First-principles data

With PBEsol, we obtain for a sheet of WMoSe4 an ionisation energy of 5.26 eV.
With LDA, we obtain for a nanosheet of Ga6Te3Se2S (+3% biaxial strain in its plane) (remark: doubtful) an ionisation energy of 5.70 eV.
Calculations on a nanosheet of Ge2SbAlS5 (-1.6% biaxial strain in its plane) with PBE (remark: doubtful) yield an ionisation energy of 4.58 eV.
With WC, we obtain for a sheet of ScBiSb2Te6 (remark: doubtful) an ionisation energy of 5.46 eV.
With r2SCAN, we obtain for a nanosheet of BiSbTe2Se (remark: doubtful) an ionisation energy of 5.79 eV.
With optB86b-vdW, we obtain for a nanosheet of WSe2 an ionisation energy of 5.27 eV.
Calculations on a nanosheet of BiSb3Te6 with PBE yield an ionisation energy of 5.11 eV.
Calculations on a sheet of PtS2 with PBEsol yield an ionisation energy of 6.35 eV.
Calculations on a nanosheet of HfSn2S4Se2 with PBEsol (remark: doubtful) yield an ionisation energy of 6.41 eV.
With PBEsol, we obtain for a nanosheet of CrGeTe3 (+2.4% biaxial strain in its plane) an ionisation energy of 5.18 eV.
With rSCAN, we obtain for a nanosheet of WMoTe4 an ionisation energy of 4.95 eV.
Calculations on a sheet of BiSbSe3 with PBEsol yield an ionisation energy of 5.62 eV.